compound & space group & system & theory & remark & result & experimental value \\
\hline
PMCA CZTSe & - & - & PBEsol & - & enthalpy of formation -0.36 eV per atom & Cu2ZnSnSe4 (I-4): formation enthalpy -391.91 kJ/mol (298 K, calorimetry from elements) \\
TlSnI3 & R-3 & - & optB86b-vdW & - & calculated band-gap energy 1.91 eV & - \\
TaPt & Pmma & - & SG4 & without LO-TO splitting & highest phonon wavenumber at q = 0 (without LO–TO splitting) 183 cm^-1 & - \\
zinc-blende nickel mononitride & - & on the lattice of MnN & HSE06 & - & calculated band-gap energy 0.00 eV & - \\
MnRu₂Ga & R-3m & - & r2SCAN & - & magnetic moment 0.00 μB/atom & - \\
CdZn₅S₄Se₂ & P3m1 & at 2 GPa & r2SCAN & - & static k value 8.7 & - \\
AlB2-type ZrB2 & P6/mmm & -1% biaxial strain in the (10-10) plane & HSE06 & - & calculated band-gap energy 0.00 eV & - \\
BaCaGe4Se10 & P1 & - & SevenNet-l3i5 (machine-learned potential) & without LO-TO splitting & highest phonon wavenumber at q = 0 (without LO–TO splitting) 288 cm^-1 & - \\